Calculated properties

Crystal & System & Functional & Remark & Result \\
\hline
an O vacancy with added 2 F near the interface of Al2O3 on As-terminated GaAs(001) & 1.8 Å into the amorphous Al2O3 from interface 1, the upper As-terminated (001) face of GaAs against Al2O3 & HISS & one site in one model; not checked against measurements & total binding energy with respect to 2 isolated F atoms (positive = stable), with the charge state held at 0 11.68 eV; binding energy vs. 2 free F atoms (bound if > 0), Fermi energy at the valence-band maximum of GaAs 11.68 eV; dissociation energy into 2 free F atoms, Fermi level at midgap of GaAs 11.68 eV; binding energy relative to 2 free F atoms (positive if bound), Fermi level at the CBM of GaAs 11.68 eV \\
V_O with 2 added F near the m-HfO$_2$(001)/a-SiO$_2$ interface & 0.5 Å into the monoclinic HfO2 from interface 2 & DFT-HSE06 & one site in one model; includes a wider rearrangement of the stack; not checked against measurements & total binding energy with respect to 2 isolated F atoms (positive = stable), with the charge state held at 0 12.45 eV; binding energy (positive if bound) relative to 2 free F atoms (Fermi level at the VBM of monoclinic HfO2) 5.92 eV; binding energy (positive if bound) relative to 2 free F atoms (Fermi level at mid-gap of monoclinic HfO2) 11.60 eV; binding energy (positive if bound) relative to 2 free F atoms (Fermi level at the CBM of monoclinic HfO2) 11.96 eV \\
N vacancy with added 2 F near the interface of pseudomorphic Al0.25Ga0.75N on GaN(0001) & 1.0 Å into the Al0.25Ga0.75N from interface 1, the Ga face, (0001), of GaN against Al0.25Ga0.75N & HISS & one site in one model; not checked against measurements & total binding energy with respect to 2 isolated F atoms (positive = stable), with the charge state held at +1 8.53 eV; binding energy vs. 2 free F atoms (bound if > 0), Fermi energy at the valence-band maximum of GaN 6.71 eV; dissociation energy into 2 free F atoms, Fermi level at midgap of GaN 8.53 eV; binding energy relative to 2 free F atoms (positive if bound), Fermi level at the CBM of GaN 7.77 eV \\
V_N–2F complex near the interface of Si$_3$N$_4$ on the polar GaN faces & 1.2 Å into the amorphous Si3N4 from interface 1, the Ga face, (0001), of GaN against Si3N4 & DFT-HSE06 & one site in one model; not checked against measurements & total binding energy with respect to 2 isolated F atoms (positive = stable), with the charge state held at +1 10.04 eV; binding energy vs. 2 free F atoms (bound if > 0), Fermi energy at the valence-band maximum of GaN 8.33 eV; dissociation energy into 2 free F atoms, Fermi level at midgap of GaN 10.04 eV; binding energy relative to 2 free F atoms (positive if bound), Fermi level at the CBM of GaN 9.23 eV \\